When the reaction Zn-O + NH3 → Zn-NH2 + H-O of one molecule with one Zn-O bond in Zn2SiO4 in non-crystalline form (initial state, molecule next to a typical 1.98 Å bond, attacked Zn [4 O], leaving O [1 Si, 2 Zn, 100° and 121° to the bond]) is calculated with r2SCAN+rVV10 (remark: a learned potential made the glass; other bonds change too), the distance between the attacked Zn and the leaving O is 1.97 Å, the r(Zn_attacked–N_molecule) is 3.32 Å, the separation between the incoming molecule's N and the transferred H is 1.02 Å and the distance between the leaving O and the transferred H is 4.68 Å.